Computed values

compound, symmetry, case, method, net spin moment [μB/atom]
V4Ni4SnSi3, "P-43m, cubic", -2.4% axial strain in the [111] direction, GGA-PBE, 0.3
TiNiCuAl, "P4mm, tetragonal", "(001) biaxial strain, ε = -1.2%", LDA, 0.0
Cs2MnS2, "Ibam, orthorhombic", +0.75% axial strain in the [001] direction, WC, 1.0
CoAl2O4, Fd-3m, -1.2% uniaxial strain along [110], LDA, 0.0